Computed values

When V_N in sinoite (Si2N2O) (N↑ − N↓ equivalent to 0 μB at q = +1 and 1 μB at q = 0) is calculated with HISS (remark: the same atoms are lower as another defect), the ΔQ in the one-dimensional configuration coordinate diagram (+1/0) is 3.14 amu^½ Å and the maximum displacement of any atom between the q = +1 and q = 0 geometries is 0.38 Å.
When the Σ5 (310)[001] symmetric tilt grain boundary in bcc Mo (uniaxial strain along the GB normal at 0 K with no lateral strain, 52-site bicrystal supercell, shortest dimension 5.2 Å, 13 Å between GBs, E_cut = 450 eV, zero strain at the clean bicrystal length, positive in tension) is calculated with DFT (PBEsol), the normal stress σ_n (ε = 0%) is -0.3 GPa, the normal stress σ_n (ε = 3%) is 11.1 GPa, the normal stress σ_n (ε = 6%) is 20.3 GPa, the normal stress σ_n (ε = 9%) is 27.3 GPa, the normal stress σ_n (ε = 10.5%) is 30.1 GPa and the normal stress σ_n (ε = 11.25%) is 31.3 GPa.
When hydroxylated monoclinic HfO2(-111), with 2.3 terminal OH and 2.3 bridging OH per nm², after adsorbing 1.5 HF per nm² (1.31 nm² cell) is calculated with r2SCAN+rVV10, the mean net atomic charge (Bader) before modification, surface O that gains 1 added H neighbours is -1.25 e and the mean atoms-in-molecules (AIM) Bader charge after the modification for surface O having 1 added H in its coordination shell is -1.27 e.
When the reaction CH3N(CH3)CH2CN(CH3)CH3* → CH3N(CH3)CCH2* + N(CH3)2* on Al/Ni-terminated NiAl(110) is calculated with RPBE//rev-vdW-DF2 (remark: not checked against measurements), the Δ_rE for separately adsorbed species is -0.14 eV.
We ran r2SCAN+rVV10 on Ti_2 cluster on low-cristobalite SiO2(101) with 4.9 single silanol groups per square nanometre (minimum-energy configuration found, non-reacted with the surface) (remark: this method missed its lab check; may include a change of the surface itself; an atom lies within the surface; rests on an intact structure that is metastable against reacting with the surface; the flat form isn't level) and found that its E_b/n relative to isolated adatoms (positive = attractive) is 1.33 eV, its single-atom removal energy, referenced to an isolated adatom on the surface is 2.66 eV, its excess energy per atom relative to the bulk metal is 2.59 eV and its E_b/n relative to isolated gas-phase atoms (positive = bound) is 2.28 eV.
When an O atom (bonded to 2 In, 1 Ga and 1 Zn at 2.05 to 2.17 Å) in amorphous oxide with a metal composition of In:Ga:Zn = 4:1:1 (melt-quench model no. 1, without defects) is calculated with r2SCAN meta-GGA (remark: such values missed their lab check; a learned potential made the glass), the ¹⁷O QCC (C_Q) is -2.14 MHz and the EFG asymmetry parameter η is 0.68.
We ran LC-ωPBE-D3(BJ)/SMD//B3LYP-D4 on NH3-assisted hydrolysis of the Ge–Si bond in the SiGe cluster model Ge(SiH3)(OH)2-SiH3 in aqueous solution (extra explicit waters: 3, etchant: 1 M, mechanism: associative) (remark: this method missed its lab check; in ωB97M-V/SMD it lies below a neighboring minimum, so is no barrier from that side) and found that its ΔG_TS1 referenced to the separate reactants (Ge–O bond making and H transfer, T = 25 °C) is 48.6 kJ/mol.
We ran DFT (PBEsol) on the band of the rock of NH2 bonded to Si (one mode per cell) at the reacting site after the step N-H* + SiMe3Cl → N-SiMe2Cl* + CH4 on β-Si3N4(0001) with 6.0 NH2 and 6.0 NH per nm² (1.5 nm² cell) (remark: not checked against measurements; the product may have lower forms; less sure, as it couples to atoms that were held) and found that its integrated IR absorption intensity per cell, polarised along the surface normal is 3.3 km/mol.
We ran TASK on vacant O site near the boundary between non-crystalline SiO2 and non-crystalline InGaZnO4 (distance to interface 2 = 1.2 Å, in a-InGaZnO4, In coordination number 3) (remark: one site in one model; a metastable level in HSE06; the same calculation in HSE06 missed its lab check) and found that its (+1/0) charge transition level above the a-InGaZnO4 VBM is 1.01 eV.
We ran BEEF-vdW on rescaled rev-vdW-DF2 geometries on Ag in place of one Pt atom in the top plane of the Pt(111) surface (remark: the same calculation in rev-vdW-DF2 missed its lab check on pure metals) and found that its substitution energy of Ag for Pt relative to bulk Ag and bulk Pt is -0.28 eV and its segregation energy relative to the equivalent site 4.6 Å below the surface (negative if this site is favored) is -0.40 eV.
When W_Sc in ordered Sc0.125Al0.875N (space group #8) (atomically ordered alloy) is calculated with r2SCAN meta-GGA (remark: this charge state isn't settled), the d_min(W–N), q = -1 is 2.04 Å, the W dopant offset from the lattice site at q = -1 is 0.50 Å, the d_min(W–N), q = -2 is 2.10 Å and the W dopant offset from the lattice site at q = -2 is 0.35 Å.
When AlCl3 adsorbed on amorphous InGaZnO4 with 6.9 OH per nm² (coverage 0.86 per nm², intact) is calculated with r2SCAN+rVV10 (remark: not checked against measurements; one small patch, and a learned potential made the glass; counts from the monomer, though the vapour can be largely dimers; the surface is metastable, as it has a lower form; a bond of the surface opens), the E_slab+ads − E_slab − E_ads,free is -2.96 eV.
We ran LC-ωPBE-D3(BJ)/SMD//B3LYP-D4 with no outer waters on the formation of [Ce(NH2OH)(H2O)7]³⁺ from [Ce(H2O)8]³⁺ and NH2OH in water with loss of H2O (ligand, in any protonation state: hydroxylamine) (remark: the same calculation in ωB97M-V/SMD missed its lab check; the method's mean absolute error on like measurements is 8.8 log units) and found that its log10 of the stability constant at 25 °C is 0.6.
When wurtzite Ga0.75Sc0.25N with La on 2.08% of the cation sites (stress-free, one quasi-random Ga35Sc12LaN48 cell) is calculated with r2SCAN+rVV10 (remark: not checked against measurements), the open-circuit longitudinal sound velocity along the c axis is 7.24 km/s.
We ran HSE06 at r2SCAN's lattice on the F_O-N_O complex in cubic Y2O3 (charge state 0, C1 symmetry) and found that its average distance between the defect N atom and 4 neighboring Y atoms is 2.241 Å and its average distance between the defect F atom and 2 neighboring Y atoms is 2.341 Å.
When a neutral P atom interacting with a neutral Mo atom in vacuum (lowest state identified, atoms colliding head-on, vs. initial relative kinetic energy) is calculated with scalar-relativistic PBE0 (remark: not checked against measurements), the classical turning point at 1000 eV is 0.529 Å and the classical turning point at 3000 eV is 0.358 Å.